DFT results

| Crystal | Space group | Case | Theory | Remark | Result |
|---|---|---|---|---|---|
| tetragonal RhCo₄Ga₅ | P4/mmm, #123 | +1% uniaxial strain along [001], other dimensions held | DFT-HSE06 | - | density of states within about 0.2 eV of the Fermi energy 0.319 states/eV per atom; near-EF spin polarization -22.63 %; largest atomic spin magnetic moment 1.230 Bohr magnetons |
| tetragonal FeTi₂Ga₂ | P4/mbm, #127 | - | DFT (LDA) | - | density of states within about 0.2 eV of the Fermi energy 0.674 states/eV per atom; near-EF spin polarization 0.68 %; largest atomic spin magnetic moment 1.429 Bohr magnetons |
| ScO2 | I41/amd | - | DFT-PBEsol | - | density of states within about 0.2 eV of the Fermi energy 1.515 states/eV per atom; relative energy E_rel (reference: C2/m structure) 477.4 meV per atom |
| trigonal RuW₃C₂N₂ | P3m1, #156 | - | AM05 | - | density of states within about 0.2 eV of the Fermi energy 0.494 states/eV per atom |
| Co5AlCu | I4mm | - | EV93 | - | density of states within about 0.2 eV of the Fermi energy 1.031 states/eV per atom; near-EF spin polarization -66.77 %; largest atomic spin magnetic moment 1.745 Bohr magnetons |
| tetragonal Au₃Cu₄Si | P4/mmm, #123 | at 9 GPa | TM | - | density of states within about 0.2 eV of the Fermi energy 0.297 states/eV per atom |
| Hf4Co2Cu | R-3m | - | DFT-PBEsol | - | density of states within about 0.2 eV of the Fermi energy 1.029 states/eV per atom |
| tetragonal Mn₄Co₅ | I4/mmm, #139 | - | DFT-r2SCAN | - | density of states within about 0.2 eV of the Fermi energy 0.433 states/eV per atom; near-EF spin polarization -22.63 %; arithmetic mean of the Voigt and Reuss shear moduli 94.76 GPa; modulus of elasticity (Hill average) 234.0 GPa; elastic stiffness constant C11 217.5 GPa; elastic stiffness constant C12 109.8 GPa |
| monoclinic ScZr₅ | Cm, #8 | - | r²SCAN-L | - | density of states within about 0.2 eV of the Fermi energy 0.797 states/eV per atom |
| VMnIrRh | Pmmm | +3% biaxial strain in the (001) plane | DFT-r2SCAN | doubtful | density of states within about 0.2 eV of the Fermi energy 0.974 states/eV per atom; mean Fermi velocity ⟨vF⟩ 3.433 10⁵ m/s; near-EF spin polarization -20.84 %; largest atomic spin magnetic moment 3.516 Bohr magnetons; orbital moment of the most magnetic element 0.023 Bohr magnetons; strain energy per atom 21.80 meV per atom |
| trigonal ZrSnS₂Te₂ | P3̄m1, #164 | - | rev-vdW-DF2 | doubtful | density of states within about 0.2 eV of the Fermi energy 0.488 states/eV per atom |
| TiMoCN | R3m | - | DFT (LDA) | - | density of states within about 0.2 eV of the Fermi energy 0.382 states/eV per atom; mean Fermi velocity ⟨vF⟩ 5.372 10⁵ m/s |